[r2SCAN+rVV10] hydroxylated bixbyite In2O3(111), with 3.4 bridging OH per nm², surface In atom (bonded to 5 O, and to N of the adsorbate; 1.3 Å below the adsorbate-free surface's top heavy atom) beside the adsorbed product of the step O-H* + SiH2(NEt2)2 → O-SiH2(NEt2)* + HNEt2, coverage 0.56 per nm² (remark: the product may have lower forms): shortest bond length In-O = 2.12 Å, longest bond length In-O = 2.31 Å, bond length In-N (to the adsorbate) = 2.47 Å